Calculated properties

| crystal | symmetry | functional | result |
|---|---|---|---|
| TiMoRh3Co3 | P-4m2 | r2SCAN-L | DOS near E$_F$ (about ±0.2 eV) 0.751 states/eV per atom |
| MgNbSb | P4/nmm | DFT (LDA) | DOS near E$_F$ (about ±0.2 eV) 0.872 states/eV per atom |
| Al$_3$PdRu$_2$ | Cmmm, #65 | DFT (LDA) | DOS near E$_F$ (about ±0.2 eV) 0.224 states/eV per atom |
| GaIn$_4$NSb$_4$ | R3m, #160 | DFT-PBEsol | DOS near E$_F$ (about ±0.2 eV) 0.207 states/eV per atom; Hill shear modulus 14.32 GPa; polycrystalline Young's modulus (Hill) 39.06 GPa; single-crystal elastic constant C11 60.90 GPa; single-crystal elastic constant C12 42.71 GPa; single-crystal elastic constant C13 32.78 GPa |